First-principles data

regular Si-Si bond with added F near the SiO2/Si(001) interface (model 3), located in Si, interface 1 at a distance of 1.6 Å | HSE06 hybrid DFT (remark: one site in one model; the passivant doesn't stay bonded at the defect; the defect moves or rebonds away from this site; not checked against measurements) | binding energy Eb (> 0 if bound) with respect to the F interstitial 8.1 Å deep in Si, for EF at the Si VBM: 1.16 eV | E_bind w.r.t. interstitial F lying 8.1 Å into the Si (mid-gap Fermi energy in Si, positive for exothermic binding): 1.54 eV | energy cost of moving the bound F to an interstitial site 8.1 Å into the Si when the Fermi level lies at the Si conduction band minimum (CBM): 1.72 eV